First-principles data

Calculations on hexagonal Co (space group P63/mmc, no. 194) (under (10-10)[-12-10] shear, all other stress components relaxed) with DFT (PBEsol) yield a total magnetic moment per 2-atom cell at 14% shear strain of 3.22 Bohr magnetons and a total magnetic moment per 2-atom cell at 17.5% shear strain of 3.26 Bohr magnetons.